InBi (P4/nmm): calculated and measured properties

Thermal expansion at 300 K
- calculated, r²SCAN+rVV10: 12.8 10⁻⁶/K
- lab: 61 10⁻⁶/K (B10 tetragonal, in the basal plane, 293 K)
- lab: -85 10⁻⁶/K (B10 tetragonal, along c, 298 K)
- lab: 60 10⁻⁶/K (along a, 300 K)

Lattice thermal conductivity at 300 K
- calculated, r²SCAN+rVV10: 1.5 W/(m K)
- lab: 0.011 W/(cm K), or 1.1 W/(m K) (thermal conductivity)

Lattice constant c
- calculated, PBEsol: 4.881 Å
- calculated, PBE: 5.086 Å
- calculated, r2SCAN: 5.31 Å
- calculated, PBE+D3(BJ): 4.888 Å
- calculated, r²SCAN+D3(BJ): 5.211 Å
- lab: 4.77 Å (PH4I type (B10))
- lab: 4.773 Å (tetragonal PbO (B10) type, X-ray diffraction)
- lab: 4.78 Å
- lab: 4.781 Å